First-principles data

Al$_{2}$Pt$_{3}$Y (No. 194), (0001) face | RPBE | RPBE-calculated hydrogen adsorption energy ΔE_H*: -0.46 eV
ZnBeTe2 (I-42d) | r²SCAN+rVV10 | mean surface energy of the equilibrium morphology: 0.502 J m⁻² | Wulff area fraction of the main facet family: 66 % | flatness of the equilibrium crystal shape: 1 | elongation of the Wulff shape: 1 | sphericity of the Wulff shape: 0.90 | formation energy of a 5 nm nanoparticle: -0.387 eV/atom